r2SCAN gives SiC (100) (#136) an ionisation energy of 5.46 eV. Measurements on SiC (cubic, F-43m) find an ionisation energy of 7 eV (photoemission threshold).
r2SCAN predicts that the (11-20) face of BeTe (beryllium telluride) (#186) has an ionisation energy of 5.59 eV.
r2SCAN gives TlSiTe3 (0001) (#148) an ionisation energy of 5.42 eV.
r2SCAN gives the (10-10) face of Rb2Mo2O7 (rubidium molybdenum oxide) (#164) an ionisation energy of 6.55 eV.
r2SCAN predicts that the (001) surface of Hg3BeS4 (I-42m) has an ionisation energy of 5.78 eV.
r2SCAN gives the (001) surface of BeSi5C4N2 (P-4m2) an ionisation energy of 4.57 eV.
r2SCAN gives the (0001) surface of Ba2LaAs2I (P-3m1) an ionisation energy of 4.56 eV.
r²SCAN+rVV10 gives the (100) face of V2WO8 (vanadium tungsten oxide) (#35) an ionisation energy of 8.56 eV.
r²SCAN+U+rVV10 predicts that CuCOPF6 (110) (#198) has an ionisation energy of 7.91 eV.
r²SCAN+rVV10 predicts that TlSbO3 (0001) (#182) has an ionisation energy of 5.56 eV.
r2SCAN predicts that the (130) face of CaNiO3 (calcium nickel oxide) (#63) (nonmagnetic calculation) has an ionisation energy of 4.54 eV.
r2SCAN predicts that the (11-20) face of ThVN3 (thorium vanadium nitride) (#161) has an ionisation energy of 5.13 eV.